Crystal & Space group & System & Method & Remark & ²⁷Al isotropic hyperfine coupling constant [MHz] & ²⁷Al dipolar hyperfine coupling b (A∥ = a_iso + 2b) [MHz] \\
\hline
wurtzite AlN & P63mc, No. 186 & Y_Al-Y_Al associate, charge -1, spin 1/2, about Cs symmetry, nucleus: Al with 4 N at 1.79 to 1.92 Å, 3.28 Å from the atom with the most spin & PBEsol on HSE06 geometries & the isotropic part lacks core polarization & 17.4 & 0.41 \\
sapphire (Al2O3) & - & Os_Al, charge +2, spin 3/2, about C3 symmetry, nucleus: Al with 6 O at 1.82 to 2.03 Å, 3.6 Å from the atom with the most spin, mean of 3 alike & r2SCAN on HSE06 geometries & the isotropic part lacks core polarization & 2.51 & 0.71 \\